Crystal; Space group; Method; Mass density [g/cm^3]; Mean distance to the closest neighbouring atom [Å]; Unit-cell parameter a [Å]; c-axis lattice parameter [Å]; Average of the 8 shortest interatomic distances from the Ti site [Å]
V₂CrTi; #123; DFT-r2SCAN; 6.207; 2.598; 4.239; 3.004; 2.598